DFT results

| compound | case | method | remark | ΔE_ads for the molecularly adsorbed state (negative = stable) [eV] |
|---|---|---|---|---|
| a-SiO2 in the dried state (surface concentration of free OH: 1.4/nm²) with Si sites that are strained and exposed | (tert-butyl)phosphine adsorbed, 1.45 nm² cell | rev-vdW-DF2//r2SCAN+rVV10 | not checked against measurements; one patch of a glass that a learned potential made; the slab has a lower form | -1.18 |